NbWSe4 (P-6m2)
functional: r2SCAN, from the optical spectrum
plasma frequency of the Drude term: 2.03 eV